Simulation summary

## SnS-type PbGeTe2 monolayer, GeTe side up and PbTe side down, uniform polarization reversal at fixed lattice, s is the path length over all atoms
r2SCAN+rVV10 results
remark: not checked against measurements
energy at reaction coordinate s = 0.13 Å with respect to the initial structure: 19.5 meV per 4-atom cell
energy at reaction coordinate s = 0.25 Å with respect to the initial structure: 54.3 meV per 4-atom cell
energy at reaction coordinate s = 0.38 Å with respect to the initial structure: 82.5 meV per 4-atom cell
energy at reaction coordinate s = 0.51 Å with respect to the initial structure: 92.8 meV per 4-atom cell
energy at reaction coordinate s = 0.61 Å with respect to the initial structure: 87.6 meV per 4-atom cell
energy at reaction coordinate s = 0.7 Å with respect to the initial structure: 72.1 meV per 4-atom cell